Simulation summary

Calculations on NiInCr4Se8 [F-43m] with r2SCAN yield an E_above_hull of 0.0 meV/atom, a cohesive energy of 3.70 eV atom⁻¹ and a ρ_calc of 5.66 g/cc.